Simulation summary

Sc2N in I4_1/amd | r2SCAN | unit-cell edge length a: 4.465 angstrom | c: 9.678 angstrom | density: 3.577 g cm⁻³ | mean NN distance: 2.240 angstrom | shortest interatomic distance: 2.240 angstrom
Sr3PtGa3Ge2 in P-62m, (10-10) surface, 6.2 Å film | PBEsol | work function φ: 2.99 eV
Cu2NiPd3 in P4/mmm, (110) surface, t_film = 6.2 Å | HISS (remark: doubtful) | work function φ: 4.78 eV
palladium monotelluride (PdTe) in R3m, (11-20) surface, t_film = 5.5 Å | HSE06 (remark: doubtful: it includes the strain energy of another functional's geometry) | E_surf: 0.38 J m-2
Pt6FeV2 in P-62m, (10-10) surface, t_film = 19.1 Å | r2SCAN+rVV10 (remark: not the ground state; doubtful: it includes the strain energy of another functional's geometry) | E_surf: 2.53 J m-2
ZrV2O7 in Pa-3, Ga substituting for Zr, 1 in 4 | r2SCAN | energy of substitution: 7.91 eV
TaTi2ZrN4 in P2/m, substitutional C on the N site (C_N) (next to 2 Ta, 3 Ti and 1 Zr), substituted fraction x = 1/16 | r2SCAN | energy of substitution: 0.97 eV
Sb3Te2 in R-3m, neutral vacant Te site (Va_Te), cell size N_atoms = 65 | r2SCAN | mean outward relaxation of the nearest neighbours around the defect: 0.060 angstrom | max. displacement of host atoms: 0.163 angstrom